Computed values

| Compound | Symmetry | Case | Method | Result |
|---|---|---|---|---|
| Cu2SiO3 | P63/m | - | r2SCAN meta-GGA | volume per atom 13.0 Å³ per atom |
| CuHgTeI | Pmma | (010) surface | r2SCAN+rVV10 | specific surface energy 0.29 J/m² |
| Li2HgAl2S5 | Cm | P on S's site | the study of a defect (r2SCAN, along one configuration coordinate) | width of the acceptor-related luminescence band at room temperature 0.36 eV; Huang-Rhys factor of the defect 10.6 |
| In2Ga7Te9 | C2/m | - | HSE06 hybrid DFT | theoretical energy gap 1.83 eV |
| ordered LiAgZnGe0.5Si0.5O4 | P1 | - | the study of doping limits (r2SCAN, against HSE06's band edges) | p-type doping limit above the VBM 0.81 eV; n-type Fermi-level pinning position below the conduction band edge 0.98 eV; lower of the two doping limits, each measured into the gap from its band edge 0.81 eV |
| Zn3W3O8 | P213 | - | r2SCAN meta-GGA | shear modulus μ 79 GPa; Young modulus 210 GPa |
| Ag3Ge5As4P2 | I-42m | V(Ag)× defect | r2SCAN meta-GGA | net moment change per monovacancy (ΔM_vac) 0.00 Bohr magnetons |
| NiCr2O7 | P-1 | - | r2SCAN+U | bulk modulus B_0 13 GPa |